Computed values

## PdGdKO3 (space group C2/m, No. 12)
r2SCAN meta-GGA results
Curie-Weiss temperature θCW: -10 K

## GaAuV (space group P4/nmm, No. 129)
r2SCAN meta-GGA results
remark: With all its spins parallel, the crystal lies 29 meV per spin above this order in r2SCAN, which is far less than in the model. So its spins don't follow the model, and none of these values can be relied on
Curie-Weiss temperature θCW: -1180 K

## magnesioferrite (Fe2MgO4)
r2SCAN+U results
Curie-Weiss temperature θCW: 22 K

## MgCr2O2(PO4)2 (space group P1)
r2SCAN+U results
Curie-Weiss temperature θCW: 1110 K

## K2MnBr4 (space group P21/m)
r2SCAN+U+rVV10 results
Curie-Weiss temperature θCW: -3.8 K

## LiMo3O16P3 (space group P-1, No. 2)
r2SCAN+U results
Curie-Weiss temperature θCW: -16 K

## RhKF6 (space group R-3, No. 148)
r2SCAN meta-GGA results
Curie-Weiss temperature θCW: -8.7 K

## Co6Nb7 (space group R-3m, No. 166)
r2SCAN meta-GGA results
Curie-Weiss temperature θCW: -182 K

## Fe2HgBr8 (space group C2/m, No. 12)
r2SCAN+U+rVV10 results
Curie-Weiss temperature θCW: -74 K

## WHfCa2O6 (space group P21/c, No. 14)
r2SCAN+U results
Curie-Weiss temperature θCW: -29 K

## Gd3LiSiS7 (space group P63, No. 173)
r2SCAN meta-GGA results
Curie-Weiss temperature θCW: -7.2 K

## CuSeF (space group P2/m, No. 10)
r2SCAN meta-GGA results
Curie-Weiss temperature θCW: -3.7 K

## stannite SnMnCu2Se4
r2SCAN meta-GGA results
Curie-Weiss temperature θCW: -55 K

## Na3Tl3VCl8 (space group R-3m)
r2SCAN+U+rVV10 results
Curie-Weiss temperature θCW: -0.99 K

## GeVO4 (space group I41md, No. 109)
r2SCAN+U results
Curie-Weiss temperature θCW: -1.9 K

## Ti2IBrCl2 (space group Pmn21, No. 31)
r2SCAN+U+rVV10 results
Curie-Weiss temperature θCW: -127 K

## Ti2KCl6 (space group C2/m, No. 12)
r2SCAN+U+rVV10 results
Curie-Weiss temperature θCW: 486 K

## V2NiS5 (space group Cmcm, No. 63)
r2SCAN meta-GGA results
Curie-Weiss temperature θCW: 9.3 K

## K2BaMnV2O8 (space group P-3m1)
r2SCAN+U results
Curie-Weiss temperature θCW: 8.8 K

## TaHfFeO6 (space group P42nm, No. 102)
r2SCAN+U results
Curie-Weiss temperature θCW: -24 K

## CuSeO4·5H2O (space group P-1, No. 2)
r2SCAN+U+rVV10 results
Curie-Weiss temperature θCW: -0.33 K
experiment: Curie-Weiss temperature = 0.05 K (paramagnetic Cu sublattice at (1/2,1/2,0) only, NMR)

## Ti8In (space group I4/mmm)
r2SCAN meta-GGA results
remark: With all its spins parallel, the crystal lies 1.8 meV per spin above this order in r2SCAN, which is far less than in the model. So its spins don't follow the model, and none of these values can be relied on
Curie-Weiss temperature θCW: -69 K

## Hg2MnTe3 (space group P3m1)
r2SCAN meta-GGA results
Curie-Weiss temperature θCW: -208 K

## Sc5GaSi2 (space group I4/mcm)
r2SCAN meta-GGA results
Curie-Weiss temperature θCW: 2.7 K

## CrSn2F6 (space group C2/c)
r2SCAN+U+rVV10 results
Curie-Weiss temperature θCW: 0.44 K

## MnSr2Sb2 (space group Pnma, No. 62)
r2SCAN meta-GGA results
Curie-Weiss temperature θCW: -558 K

## Ag5PtCl12 (space group P-1)
r2SCAN+rVV10 results
Curie-Weiss temperature θCW: 70 K

## MnInCrO4 (space group Imma)
r2SCAN+U results
Curie-Weiss temperature θCW: -83 K

## Ru3K2O8 (space group C2/m, No. 12)
r2SCAN meta-GGA results
Curie-Weiss temperature θCW: -878 K

## CrPSeS3 (space group C2/m, No. 12)
r2SCAN+rVV10 results
Curie-Weiss temperature θCW: 82 K

## C18H6Mn3O12 (space group P21/c, No. 14)
r2SCAN+rVV10 results
Curie-Weiss temperature θCW: -73 K

## Cs2MoBr4Cl2 (space group C2/m)
r2SCAN+U+rVV10 results
Curie-Weiss temperature θCW: 5.0 K